{"compound": "ordered Hf0.5Zr0.5N", "space_group": "P-6m2", "system": "Ta(Hf), Ta doping level: 8.33%", "method": "MVS", "near-Fermi-level density of states (DOS, window half-width ≈ 0.4 eV) [states/eV per atom]": 0.253}
{"compound": "rutile titanium dioxide", "space_group": "P42/mnm", "system": "Rh(Ti), 1 of 16 replaced", "method": "optB88-vdW", "total magnetic moment per cell [μ_B]": 1, "largest on-site spin moment [μ_B]": 0.503}
{"compound": "YPd2Sn", "space_group": "Fm-3m", "system": "(110) surface, 7.1 Å film", "method": "HSE06", "E_vac − E_F [eV]": 3.59}
{"compound": "NbO (niobium monoxide)", "space_group": "Pm-3m", "method": "LDA", "near-Fermi-level density of states (DOS, window half-width ≈ 0.4 eV) [states/eV per atom]": 0.417}
{"compound": "delafossite silver indium oxide", "space_group": "R-3m", "system": "Cd(In), 1 of 7 replaced", "method": "r2SCAN", "ΔE_sub [eV]": 2.57}
{"compound": "Sc4TiO4Se4", "space_group": "C2/m", "system": "(110) surface, 10.1 Å film", "method": "AM05", "computed E_g [eV]": 0.50}
{"compound": "ZrTi2Mn", "space_group": "P4/mmm", "system": "(110) surface, 4.2 Å film", "method": "LDA", "E_vac − E_F [eV]": 4.06}
{"compound": "KAsF6", "space_group": "C2/m", "system": "(001) surface, 12.6 Å film", "method": "r2SCAN", "electron affinity (EA) [eV]": 3.51}